When BaPtF6 (No. 166) is calculated with LDA+SOC, the electron band mass is 1.53 m_0.
We ran DFT-HSE06 on KAlS2 (No. 166) and found that its electron band mass is 0.39 m_0.
When BaSrCa2S4 (No. 65) is calculated with DFT-r2SCAN (remark: doubtful), the electron band mass is 0.44 m_0.
We ran TASK on MgBe2Zn2Se5 (No. 160) and found that its electron band mass is 0.23 m_0.
We ran r²SCAN+D3(BJ)-ATM on Sr3Ca3GeO8 (No. 12) and found that its electron band mass is 0.41 m_0.
When Ag2CdGeS2Se2 (No. 42) is calculated with mBJ, the electron band mass is 0.21 m_0.
When BaCaCO3F2 (No. 194) is calculated with DFT-PBEsol, the electron band mass is 1.06 m_0.
We ran DFT-r2SCAN on BaCaLa2O5 (No. 71) and found that its electron band mass is 0.80 m_0.
When Ca2In2I5Cl (No. 38) is calculated with vdW-DF-cx, the electron band mass is 0.52 m_0.
When K2TiH6 (No. 189) is calculated with MS2, the electron band mass is 2.35 m_0.
When SrCa2As2 (P-3m1) is calculated with mBEEF, the electron band mass is 0.77 m_0.
When CdMg3STe3 (No. 160) is calculated with DFT-r2SCAN, the electron band mass is 0.21 m_0.
We ran N12 on Sc2O2IBr (No. 12) (remark: doubtful) and found that its electron band mass is 2.39 m_0.
When BaCaLaNbO6 (No. 82) is calculated with r²SCAN+D3(BJ)-ATM (remark: doubtful), the electron band mass is 1.77 m_0.
When Be2Cd2STe3 (No. 25) is calculated with EV93, the electron band mass is 0.22 m_0.
When In4Al3PAs6 (No. 160) is calculated with r²SCAN+D3(BJ), the electron band mass is 0.08 m_0.
When RbAlSi (No. 187) is calculated with WC, the electron band mass is 0.27 m_0.
We ran HLE17 on CaSc2Se4 (No. 97) and found that its electron band mass is 1.24 m_0.
We ran rMS-RPBEl on AgCd2InSe2S2 (No. 42) and found that its electron band mass is 0.10 m_0.
We ran MN15-L on GaAlBN3 (No. 44) and found that its electron band mass is 0.39 m_0.
We ran DFT-r2SCAN on AlGa2AsO7 (No. 8) and found that its electron band mass is 0.35 m_0.
We ran r²SCAN+D4 on Cs2LaBiSe4 (No. 10) and found that its electron band mass is 0.35 m_0.
We ran optB88-vdW on LuInGa2N4 (No. 82) and found that its electron band mass is 0.18 m_0.
We ran PBEsol+D3(BJ) on KBaGaO3 (No. 12) and found that its electron band mass is 0.47 m_0.
When RbCdSbBr3Cl3 (P1) is calculated with OFR2, the electron band mass is 1.01 m_0.
We ran DFT-PBEsol on Be2Zn2TeSe3 (No. 5) and found that its electron band mass is 0.23 m_0.
We ran DFT-r2SCAN on Sr2InBiO6 (C2/m) and found that its electron band mass is 0.40 m_0.
When SrCa3S4 (No. 166) is calculated with DFT (LDA), the electron band mass is 0.37 m_0.
We ran DFT-PBEsol on AgZnAsO4 (I-4) and found that its electron band mass is 0.33 m_0.
When SrMg2As2O8 (R-3) is calculated with DFT-r2SCAN, the electron band mass is 0.43 m_0.
When LaYV2O8 (No. 119) is calculated with AM05, the electron band mass is 1.13 m_0.
When Ga4AlP4As (No. 44) is calculated with WC (remark: doubtful), the electron band mass is 0.33 m_0.